Simulation summary

Within DFT (r2SCAN), Pd3MgB (P4/mbm) is found to have an ε2 at 0.5 eV excluding the intraband (Drude) term of 41, an ε2 at 0.75 eV excluding the intraband (Drude) term of 19, an ε2 at 1 eV excluding the intraband (Drude) term of 18, an ε2 at 1.25 eV excluding the intraband (Drude) term of 23, an ε2 at 1.5 eV excluding the intraband (Drude) term of 25 and an ε2 at 2 eV excluding the intraband (Drude) term of 19.
AlZn11Mg (C2/m) was studied in DFT (r2SCAN), where its ε2 at 3 eV excluding the intraband (Drude) term equals 11 and its ε2 at 5 eV excluding the intraband (Drude) term equals 2.0.
Within DFT (r2SCAN), InZrSc4 (Pmmm) is found to have an ε2 at 0.5 eV excluding the intraband (Drude) term of 54, an ε2 at 0.75 eV excluding the intraband (Drude) term of 44, an ε2 at 1 eV excluding the intraband (Drude) term of 37, an ε2 at 1.25 eV excluding the intraband (Drude) term of 32, an ε2 at 1.5 eV excluding the intraband (Drude) term of 25 and an ε2 at 2 eV excluding the intraband (Drude) term of 18.
Within DFT (r2SCAN), Ir2TaIn (P4/mmm) is found to have an ε2 at 3 eV excluding the intraband (Drude) term of 15 and an ε2 at 5 eV excluding the intraband (Drude) term of 14.
Ni3Y4Si (Pmm2) was studied in DFT (r2SCAN), where its ε2 at 0.5 eV excluding the intraband (Drude) term equals 61, its ε2 at 0.75 eV excluding the intraband (Drude) term equals 45, its ε2 at 1 eV excluding the intraband (Drude) term equals 34, its ε2 at 1.25 eV excluding the intraband (Drude) term equals 30, its ε2 at 1.5 eV excluding the intraband (Drude) term equals 28 and its ε2 at 2 eV excluding the intraband (Drude) term equals 18.
Within DFT (r2SCAN), CsPb(CO3)2 (C2/c) is found to have an ε2 at 3 eV excluding the intraband (Drude) term of 1.3 and an ε2 at 5 eV excluding the intraband (Drude) term of 0.29.
CuLaPF (P4/nmm) was studied in DFT (r2SCAN), where its ε2 at 0.5 eV excluding the intraband (Drude) term equals 8.5, its ε2 at 0.75 eV excluding the intraband (Drude) term equals 4.8, its ε2 at 1 eV excluding the intraband (Drude) term equals 3.3, its ε2 at 1.25 eV excluding the intraband (Drude) term equals 2.5, its ε2 at 1.5 eV excluding the intraband (Drude) term equals 2.1 and its ε2 at 2 eV excluding the intraband (Drude) term equals 9.3.
Within DFT (r2SCAN), AuIr4La2Ge3 (P-4m2) is found to have an ε2 at 0.5 eV excluding the intraband (Drude) term of 56, an ε2 at 0.75 eV excluding the intraband (Drude) term of 32, an ε2 at 1 eV excluding the intraband (Drude) term of 26, an ε2 at 1.25 eV excluding the intraband (Drude) term of 34, an ε2 at 1.5 eV excluding the intraband (Drude) term of 27 and an ε2 at 2 eV excluding the intraband (Drude) term of 18.
Within DFT (r2SCAN), ZnPt2Mg (Cmmm) is found to have an ε2 at 3 eV excluding the intraband (Drude) term of 11 and an ε2 at 5 eV excluding the intraband (Drude) term of 6.1.
Within DFT (r2SCAN), Nb3WIr4 (Pmmm) is found to have an ε2 at 3 eV excluding the intraband (Drude) term of 27 and an ε2 at 5 eV excluding the intraband (Drude) term of 14.
Within DFT (r2SCAN), AgPt3Mg4 (R-3m) is found to have an ε2 at 0.5 eV excluding the intraband (Drude) term of 100, an ε2 at 0.75 eV excluding the intraband (Drude) term of 76, an ε2 at 1 eV excluding the intraband (Drude) term of 28, an ε2 at 1.25 eV excluding the intraband (Drude) term of 15, an ε2 at 1.5 eV excluding the intraband (Drude) term of 11 and an ε2 at 2 eV excluding the intraband (Drude) term of 13.
La4SbAsS2 (P2/m) was studied in r2SCAN+rVV10, where its ε2 at 0.5 eV excluding the intraband (Drude) term equals 18, its ε2 at 0.75 eV excluding the intraband (Drude) term equals 6.3, its ε2 at 1 eV excluding the intraband (Drude) term equals 3.2, its ε2 at 1.25 eV excluding the intraband (Drude) term equals 1.7, its ε2 at 1.5 eV excluding the intraband (Drude) term equals 1.2 and its ε2 at 2 eV excluding the intraband (Drude) term equals 4.2.
Y4SbSe3 (I4/mmm) was studied in r2SCAN+rVV10, where its ε2 at 0.5 eV excluding the intraband (Drude) term equals 11, its ε2 at 0.75 eV excluding the intraband (Drude) term equals 3.3, its ε2 at 1 eV excluding the intraband (Drude) term equals 1.7, its ε2 at 1.25 eV excluding the intraband (Drude) term equals 1.6, its ε2 at 1.5 eV excluding the intraband (Drude) term equals 1.5 and its ε2 at 2 eV excluding the intraband (Drude) term equals 1.4.
Sn3GaPt2Sr2 (Cm) was studied in DFT (r2SCAN), where its ε2 at 3 eV excluding the intraband (Drude) term equals 13 and its ε2 at 5 eV excluding the intraband (Drude) term equals 5.9.
PtRh2LaB (P4/mmm) was studied in DFT (r2SCAN), where its ε2 at 0.5 eV excluding the intraband (Drude) term equals 8.5, its ε2 at 0.75 eV excluding the intraband (Drude) term equals 11, its ε2 at 1 eV excluding the intraband (Drude) term equals 17, its ε2 at 1.25 eV excluding the intraband (Drude) term equals 23, its ε2 at 1.5 eV excluding the intraband (Drude) term equals 29 and its ε2 at 2 eV excluding the intraband (Drude) term equals 27.
Al4PdSr2Si3 (P-4m2) was studied in DFT (r2SCAN), where its ε2 at 3 eV excluding the intraband (Drude) term equals 16 and its ε2 at 5 eV excluding the intraband (Drude) term equals 7.8.